First-principles data

amorphous Si36N22C28H54 (SiCN:H, [H] = 39 at.%), reaction Si-CH3 + HCl → Si-Cl + CH4 of one molecule with one Si-CH3 bond, at one 1.87 Å bond picked for a low transition state and for a low product, with the attacked Si bonded to 2 N and 2 C, and the leaving C to 3 H and 1 Si at angles of 110°, 111° and 113° to the bond, with the molecule beside it, before it reacts; r²SCAN+rVV10 (remark: the glass is a bond-switching model); Bader charge of the attacked Si 2.94 e; Bader charge of the leaving C -0.77 e; Bader charge of the molecule's Cl -0.36 e; Bader charge of the transferred H 0.33 e
a-SiO2, reaction Si-O + H2 → Si-H + H-O of one molecule with one Si-O bond, at one 1.64 Å bond picked for a low product, with the attacked Si bonded to 4 O, and the leaving O to 2 Si at an angle of 157° to the bond, before the molecule comes; r²SCAN+rVV10 (remark: a learned potential made the glass); Bader charge of the attacked Si 3.26 e; Bader charge of the leaving O -1.64 e